We ran r²SCAN on CsRbAsBr5 [Imm2, no. 44] and found that its mean distance from Rb to its 10 nearest neighbours is 3.778 Å.